When the (100) facet of pyrite-type osmium diselenide is calculated with PET-MAD, on structures that it relaxed and DFT didn't (remark: on (100), next to Os), the activation energy for dissociative chemisorption of CH4(g) (ML potential energies and geometries) is 0.20 eV, the activation energy for CH4* dissociation (ML potential energies and geometries) is 0.55 eV, the CH4 dissociation TS energy from a machine-learning potential on structures it optimized is 0.20 eV and the machine-learned force field (MLFF) energy of side-by-side CH4 dissociation products at MLFF-optimized geometries is 0.13 eV.
We ran DFT (r2SCAN) on SnTi2 [P-62m] and found that its shear modulus is 42 GPa and its E is 112 GPa.
We ran DFT (r2SCAN) on Mo4TaW4 [I4/mmm] and found that its average volume per atom is 16.0 A^3/atom.
We ran r2SCAN+rVV10 on As3Cd2NPb2 [C2] and found that its K0 is 60 GPa.
When a neutral vacancy on the copper sublattice (V_Cu) in Cu2GeSSe2 [Cc] is calculated with DFT (r2SCAN), the change in total cell magnetization due to one vacancy is 0.00 Bohr magnetons.
We ran r2SCAN+rVV10 on MgSe4SiTl2 [I-42m] and found that its net spin moment is 0.00 μB per atom.
We ran DFT (r2SCAN) on the (210) facet of GaGd3N [Pm-3m] and found that its E_vac − EF is 3.06 eV.
When the (101) facet of CuGa2Ta [P4/mmm] is calculated with DFT (r2SCAN), the E_vac − EF is 4.33 eV.
When the (100) facet of Fe4Si7Ta4 [I4/mmm] is calculated with DFT (r2SCAN), the r2SCAN-calculated oxygen adsorption energy ΔE_O is -1.953 eV.
We ran hybrid DFT (HSE06) on Al2O5V [C2/c] and found that its theoretical energy gap is 3.25 eV.
We ran hybrid DFT (HSE06) on Bi5F7O4 [Aea2] and found that its theoretical energy gap is 4.42 eV.
When the (120) facet of Ni3Zr2 [Fdd2] (no spin) is calculated with DFT (r2SCAN), the E_surf is 2.17 J/m^2.